DFT-PBEsol run on NaFePb2O6 in R3 (remark: doubtful) finished: volume = 12.5 Å³ per atom
DFT-PBEsol run on RbAgS in P63/mmc finished: volume = 26.1 Å³ per atom
HSE03 run on Cu2HgSiSTeSe2 in Cm finished: volume = 23.2 Å³ per atom
BEEF-vdW run on GeSi6C in R3m, +0.8% uniaxial deformation along [1-100] finished: volume = 18.5 Å³ per atom
DFT-PBEsol run on K2PbHfTe4 in P2/m finished: volume = 34.0 Å³ per atom
BEEF-vdW run on In3GaBi4S4 in P1 finished: volume = 32.9 Å³ per atom
SOGGA run on ZrCuGe in P63/mmc finished: volume = 15.8 Å³ per atom
DFT-r2SCAN run on ordered RuAs1.5P0.5 in Pm finished: volume = 16.3 Å³ per atom